{"formula": "Cd4SeTeS2", "sg": "Amm2", "case": "ε_biax = +0.8% in the (100) plane", "xc": "GLLB-SC", "calculated lowest direct bandgap [eV]": 0.924}
{"formula": "GaCd2LiSe4", "sg": "I-4", "xc": "DFT (PBEsol)", "calculated lowest direct bandgap [eV]": 1.241}